DFT results

Q: What does HISS give for the (110) surface of AlCuCoRu in F-43m, cubic (8.2 Å slab)?
A: The computed Eg is 0.00 eV.

Q: What does HISS+SOC give for CuIn2Sb2 in P21/c?
A: The computed Eg is 0.00 eV.

Q: What does DFT (r2SCAN) give for PdCaBN in P4/nmm, tetragonal?
A: The computed Eg is 0.00 eV.

Task: estimate the DFT (PBEsol) result for the (100) surface of CoSn2 in I4/mcm (12.6 Å film).
Answer: computed Eg 0.00 eV

Q: What does BLYP give for the (100) surface of magnesium silicide in P4/nmm, tetragonal (8.3 Å slab)?
A: The computed Eg is 0.00 eV.
In the lab, bulk Mg2Si (antifluorite, Fm-3m) shows a band gap of 0.77 eV (0 K, indirect).

Q: What does optB88-vdW give for WPd5Cu4 in P4/mmm?
A: The computed Eg is 0.00 eV.

Q: What does vdW-DF3-opt1 give for LaY2Sc2 in P4/mbm?
A: The computed Eg is 0.00 eV.

Q: What does hybrid DFT (HSE06) give for the (10-10) surface of BaY3Ru in P63/mmc (6.7 Å film)?
A: The computed Eg is 0.00 eV.

Q: What does hybrid DFT (HSE06) give for the (100) surface of MgPdGa in Pnma (5.8 Å film)?
A: The computed Eg is 0.00 eV.

Task: estimate the hybrid DFT (HSE06) result for MgBa5 in C2/m, monoclinic.
Answer: computed Eg 0.00 eV

Q: What does hybrid DFT (HSE06) give for the (001) surface of Pt2ZrHfLa2 in Ibam, orthorhombic (9.3 Å slab)?
A: The computed Eg is 0.00 eV.

Q: What does TASK give for the (100) surface of anti-B-sesquioxide-type magnesium nitride in C2/m, monoclinic (15.3 Å slab)?
A: The computed Eg is 1.65 eV.
Measurements on bulk Mg3N2 (anti-bixbyite, Ia-3) find a band gap of 2.8 eV.

Q: What does mTASK give for InTi in Pmma, orthorhombic?
A: The computed Eg is 0.00 eV.

Task: estimate the HSE12s result for the (100) surface of Ga2BN3 in Imm2, orthorhombic (7.4 Å slab).
Answer: computed Eg 3.06 eV

Q: What does optB86b-vdW give for the (001) surface of Sc3SeS2 in Immm, orthorhombic (5.6 Å slab)?
A: The computed Eg is 0.00 eV.

Q: What does DFT (r2SCAN) give for Al2Sc in P63/mmc, hexagonal?
A: The computed Eg is 0.00 eV.
When Al2Sc (C15 (Cu2Mg type), Fd-3m) is measured, the band gap is 0 eV (a metal, no gap).

Q: What does DFT (LDA) give for SrGeOSe2 in P212121, orthorhombic?
A: The computed Eg is 2.25 eV.
Experiment gives it a band gap of 3.16 eV (orthorhombic).

Task: estimate the HISS result for a (10-10)-oriented slab of VMoC2 (approx. thickness 10 Å, Ge instead of the outermost C).
Answer: computed Eg 0.00 eV

Task: estimate the LDA (VWN) result for HfZr2 in P6/mmm.
Answer: computed Eg 0.00 eV
In experiments on HfZr2 (phase not stated), the band gap is 0 eV (a metal, no gap).

Task: estimate the hybrid DFT (HSE06) result for the (110) surface of Zn5Ag4Pd in P4/mmm, tetragonal (8.8 Å slab).
Answer: computed Eg 0.00 eV

Task: estimate the HISS result for the (001) surface of AlGa2ScO6 in C2/c, monoclinic (7.7 Å slab).
Answer: computed Eg 5.04 eV

Q: What does hybrid DFT (HSE06) give for the (10-11) surface of CuNi in R-3m, rhombohedral (8.5 Å slab)?
A: The computed Eg is 0.00 eV.

Task: estimate the GW (G0W0@HSE06) result for ZrAg3KSe4 in P-43m, cubic.
Answer: computed Eg 2.49 eV

Q: What does HISS+SOC give for the (100) surface of BaBiS2F in P4/nmm (4.2 Å film)?
A: The computed Eg is 2.47 eV.